First-principles data

Task: estimate the SevenNet-0 (machine-learned potential) result for HfSiC2 (#8).
Answer: lowest optical phonon frequency at Γ (imaginary shown as negative) 57.61 1/cm

Q: What does DFT (PBE) give for TiAlN2 (R3m)?
A: The lowest optical phonon frequency at Γ (imaginary shown as negative) is 189.4 1/cm.

Q: What does DFT (PBEsol) give for β-Lu2Si2O7 (uniaxial strain ε = -2.4% along [100])?
A: The lowest optical phonon frequency at Γ (imaginary shown as negative) is 90.38 1/cm, the one-third of the trace of the high-frequency dielectric tensor is 3.317 and the directionally averaged long-wavelength refractive index is 1.821.
In experiments on Lu2Si2O7 (C2/m), the refractive index is 1.74 (Ce-doped).

Q: What does MACE-MPA-0 (machine-learned potential) give for Li2La2Si3O10 (#139)?
A: The lowest optical phonon frequency at Γ (imaginary shown as negative) is -217.5 1/cm.

Q: What does SevenNet-l3i5 (machine-learned potential) give for Ga2Ru (#123)?
A: The lowest optical phonon frequency at Γ (imaginary shown as negative) is 94.16 1/cm.

Q: What does PET-OMat-S (machine-learned potential) give for YMnC (P4/nmm)?
A: The lowest optical phonon frequency at Γ (imaginary shown as negative) is 95.68 1/cm.

Task: estimate the DFT (PBEsol) result for WC-type NbN (P-6m2) (+3.6% shear strain between [1-100] and [11-20]).
Answer: lowest optical phonon frequency at Γ (imaginary shown as negative) 523.2 1/cm

Q: What does DFT (PBEsol) give for Al3PAs2 (#156) ((0001)-plane biaxial strain: +1%)?
A: The lowest optical phonon frequency at Γ (imaginary shown as negative) is 65.99 1/cm and the one-third of the trace of the high-frequency dielectric tensor is 9.177.

Q: What does DFT (PBEsol) give for ordered MgZr0.5Ti0.5O3 (#87)?
A: The lowest optical phonon frequency at Γ (imaginary shown as negative) is -266.3 1/cm, the one-third of the trace of the high-frequency dielectric tensor is 5.465, the directionally averaged long-wavelength refractive index is 2.338 and the birefringence Δn (n_e − n_o) is 0.002.

Q: What does PET-OMat-S (machine-learned potential) give for ordered HfGe0.5Si1.5 (#5)?
A: The lowest optical phonon frequency at Γ (imaginary shown as negative) is 108.6 1/cm.

Task: estimate the DFT (PBEsol) result for Mg5ZnSe6 (#12).
Answer: lowest optical phonon frequency at Γ (imaginary shown as negative) 58.16 1/cm

Task: estimate the PET-MAD-S 1.6+D3(BJ) (machine-learned potential) result for LuScInN3 (#44).
Answer: lowest optical phonon frequency at Γ (imaginary shown as negative) 120.5 1/cm

Q: What does DFT (PBE) give for phenacite-type Ge3N4?
A: The lowest optical phonon frequency at Γ (imaginary shown as negative) is 104.6 1/cm.

Task: estimate the DFT (PBE) result for SnCaHf2O6 (#38).
Answer: lowest optical phonon frequency at Γ (imaginary shown as negative) -86.19 1/cm

Task: estimate the r2SCAN meta-GGA result for WSi3C4 (#156).
Answer: lowest optical phonon frequency at Γ (imaginary shown as negative) 62.18 1/cm

Task: estimate the DFT (PBE) result for BaSnO2S (#123).
Answer: lowest optical phonon frequency at Γ (imaginary shown as negative) -114.0 1/cm

Task: estimate the MACE-MPA-0 (machine-learned potential) result for GaAl2AsSb2 (#44) (external pressure of 4.5 GPa).
Answer: lowest optical phonon frequency at Γ (imaginary shown as negative) 65.00 1/cm

Task: estimate the PET-OMat-S (machine-learned potential) result for CrMoO6 (#127).
Answer: lowest optical phonon frequency at Γ (imaginary shown as negative) -298.6 1/cm

Q: What does CHGNet 0.3.0 (machine-learned potential) give for chalcopyrite MgSiN2 (I-42d)?
A: The lowest optical phonon frequency at Γ (imaginary shown as negative) is 216.0 1/cm.

Task: estimate the DFT-LDA result for RuSi2 (#225).
Answer: lowest optical phonon frequency at Γ (imaginary shown as negative) 265.4 1/cm

Q: What does DFT (PBEsol) give for zinc-blende CuCl (#216) (+2% uniaxial deformation along [001], cell otherwise fixed)?
A: The lowest optical phonon frequency at Γ (imaginary shown as negative) is 154.0 1/cm.

Task: estimate the DFT (PBEsol) result for PbMgSeTe (#160).
Answer: lowest optical phonon frequency at Γ (imaginary shown as negative) 64.08 1/cm

Task: estimate the PET-MAD-S 1.6 (machine-learned potential) result for BaBiO2Cl (#63).
Answer: lowest optical phonon frequency at Γ (imaginary shown as negative) 75.37 1/cm

Task: estimate the SevenNet-0 (machine-learned potential) result for HfMoN2 (#123) (with the lattice vectors of HfZrN2).
Answer: lowest optical phonon frequency at Γ (imaginary shown as negative) -240.7 1/cm

Task: estimate the DFT (PBEsol) result for ordered Sn0.5Si0.5O2 (#65) (-4.5% (100) biaxial strain, out-of-plane dimension fixed).
Answer: lowest optical phonon frequency at Γ (imaginary shown as negative) 46.59 1/cm

Q: What does SevenNet-0 (machine-learned potential) give for TiS (P63/mmc) (+3% uniaxial strain along [11-20], other dimensions held)?
A: The lowest optical phonon frequency at Γ (imaginary shown as negative) is 163.5 1/cm.

Task: estimate the SevenNet-l3i5+D3(BJ) (machine-learned potential) result for SiI3 (#12) (with the lattice vectors of SiBr3).
Answer: lowest optical phonon frequency at Γ (imaginary shown as negative) 27.00 1/cm

Q: What does PET-OMat-S (machine-learned potential) give for rock-salt TiN (#225) (uniaxial strain ε = -3% along [001])?
A: The lowest optical phonon frequency at Γ (imaginary shown as negative) is 469.1 1/cm.

Task: estimate the PBE+D3(BJ) result for TaSnS4 (#187).
Answer: lowest optical phonon frequency at Γ (imaginary shown as negative) -25.79 1/cm

Q: What does LAK give for YNbO4 (#65)?
A: The lowest optical phonon frequency at Γ (imaginary shown as negative) is -248.9 1/cm.

Task: estimate the PBE+D3(BJ) result for ZrS2 (#164).
Answer: lowest optical phonon frequency at Γ (imaginary shown as negative) 158.9 1/cm

Q: What does MACE-MPA-0 (machine-learned potential) give for MgCo5O6 (Cm)?
A: The lowest optical phonon frequency at Γ (imaginary shown as negative) is 90.55 1/cm.